When Re_{Ga} in monoclinic Ga2O3 (charge +1, spin 3/2, on the Ga site with 6 O at a mean 2.00 Å, about Cs symmetry, nucleus: Ga with 4 O at 1.83 to 1.86 Å, 3.39 Å from the atom with the most spin, mean of 2 alike) is calculated with DFT-HSE06, the nuclear quadrupole coupling constant (NQCC) of gallium-69 is 16.8 MHz, the nuclear quadrupole coupling asymmetry η is 0.07, the local spin population from Voronoi analysis is 0.007 electrons, the net s-electron spin within the atom's projector augmented-wave sphere is 0.003 electrons, the atomic p spin population ρ_p (PAW sphere) is 0.004 electrons and the d-orbital spin population in the atom's PAW sphere is 0.002 electrons. When the Li_{Ga}–Sn_{Ga} pair in wurtzite GaN (charge 0, spin 1/2, about C1 symmetry, nucleus: Ga with 4 N at 1.93 to 1.95 Å, 1.94 Å from the atom with the most spin) is calculated with DD-PBE0 on HSE06 geometries, the nuclear quadrupole coupling constant (NQCC) of gallium-69 is 11.7 MHz and the local spin population from Voronoi analysis is -0.005 electrons.